Computed values

Crystal  Symmetry  System  Method  Work function [eV]
CaCoNiSi2  I-4m2  (100) surface, 3.9 Å film  GGA-PBEsol  3.96
Y3Te2S2  C2/m  (001) surface, 21.5 Å film  HSE  4.04
Rh₂Pt(100) surface  Pnma, No. 62  film 10.8 angstroms in thickness  HSE  4.67
Ta₃MoN₄(110) surface  P2/m, No. 10  film 5.0 angstroms in thickness  HISS  4.68
YHf₄Ru₅(110) surface  P4/mmm, No. 123  film 6.9 angstroms in thickness  r²SCAN  4.31
TaZn₃(0001) surface  P6₃/mmc, No. 194  film 6.7 angstroms in thickness  optB86b-vdW  4.49
ZrWSi  -  film with its surfaces parallel to the (001) planes, ≈8-Å-thick layer with the outermost Zr substituted by Ta, indices in the ordered crystal's lattice basis  HSE  4.83
Hf2Nb2C3  C2/m  (001) surface, 5.3 Å film  r²SCAN  3.63
Hf₂Rh₂In(100) surface  P4/mbm, No. 127  film 7.5 angstroms in thickness  r²SCAN  3.87
BaMg₂Sn₂(100) surface  P4/nmm, No. 129  film 7.3 angstroms in thickness  HSE  3.54
Hf₄VN₄(100) surface  I4/m, No. 87  film 10.3 angstroms in thickness  HSE  2.43
Hf₂PtAu(010) surface  P2₁/m, No. 11  film 8.7 angstroms in thickness  DFT-LDA  3.97